DFT (LDA) gives N substituting for O (4-fold site) in RbFeS2O8 in P-3 (1 in 24) (remark: not the ground state; doubtful: it includes the strain energy of another functional's geometry) an energy of substitution of 5.14 eV.